Simulation summary

- tetragonal CaB4(1 0 1) [No. 127]: r2SCAN+rVV10 surface energy γ 2.32 J/m^2
- orthorhombic ThHf3N5(1 3 1) [No. 63]: DFT-r2SCAN surface energy γ 1.65 J/m^2